First-principles data

| Formula | Space group | Functional | Density of states within about 0.2 eV of the Fermi level [states/eV per atom] |
|---|---|---|---|
| WNbSe$_{2}$Te$_{2}$ | P3m1 | vdW-DF2 | 0.565 |